DFT results

Within rev-vdW-DF2, MoO2Br2 on NH-precovered Mo(110) (10.7 NH/nm²) (in-plane cell area 1.12 nm²) (remark: the layer rearranges into a higher form than its reference, and a lower one may exist) is found to have a shortest Mo(adsorbate)–Mo(surface) bond length of 2.63 angstrom.